DFT results

Y9Zn2Ga (Cmmm) by PET-MAD-S 1.6 (machine-learned potential) => volume per atom 28.2 A^3/atom
WRb2ClI5 (I4mm) by mBEEF => volume per atom 41.3 A^3/atom
Ru6WTi4Ta (Imm2) by PBEsol => volume per atom 14.4 A^3/atom
GaIn2ScO6 (R3) by SevenNet-0 (machine-learned potential) => volume per atom 12.1 A^3/atom
Pb2NaLiBr4Cl2 (P1) by PBEsol => volume per atom 29.2 A^3/atom
W8Ta2Ti (C2/m) by EAM (force field) => volume per atom 16.3 A^3/atom
Ga2SeS (R3m) by MACE-MPA-0+D3(BJ) (machine-learned potential) => volume per atom 23.5 A^3/atom
Ta4HfC3N (Cm) by r2SCAN => volume per atom 12.3 A^3/atom
ZrSn2F8 (C2/m) by rev-vdW-DF2 => volume per atom 17.4 A^3/atom
NiSrBaF6 (P3m1) by PET-OMat-S (machine-learned potential) => volume per atom 14.1 A^3/atom
Al2Zn2Ca (I4/mmm) by HSE06 => volume per atom 19.5 A^3/atom
Ti8Ge4AlSnPb2 (C2/m) by HSE12 (remark: doubtful: it relaxed to a cell whose proportions differ from the given one's by over 8%) => volume per atom 19.0 A^3/atom
GaIn3Mg4 (P4/mmm) by PET-OMAD-S (machine-learned potential) => volume per atom 21.5 A^3/atom
Nb3Si2 (P4/mbm) by r2SCAN => volume per atom 15.9 A^3/atom
BaSr3O8 (Fmmm) by HSE06 => volume per atom 16.0 A^3/atom
RuCu (P-6m2) by r2SCAN => volume per atom 12.9 A^3/atom